DFT results

* low quartz (silica), complex formed by a C dopant on an O site and a C dopant on a Si site, charge +2, C1 symmetry, local vibrational mode: the highest of 4: DFT-r2SCAN (remark: its lab check passed, but had no case like this) isotope shift of the harmonic wavenumber (¹³C in place of ¹²C at both of the defect's C) -41.8 cm-1